Simulation summary

ωB97X-D3(BJ) predicts that gaseous ScCl2(OSiMe3)⁻ (doublet, anion of: dichloro(trimethylsiloxo)scandium) has a Hirshfeld charge on the Sc atom of 0.26 e, a Hirshfeld charge on each Cl atom of -0.41 e, a Hirshfeld charge on the trimethylsiloxo ligand of -0.45 e, a Hirshfeld spin population on the Sc atom of 0.93, a Hirshfeld spin population on each Cl atom of 0.02 and a Hirshfeld spin population on the trimethylsiloxo ligand of 0.03.